Computed values

La$_2$Pd$_3$Hg$_5$(110) surface in Ibam, orthorhombic
functional: DFT (r2SCAN)
WF: 3.69 eV

Ca3AgO in Pm-3m, (211) surface
functional: DFT (r2SCAN)
WF: 2.66 eV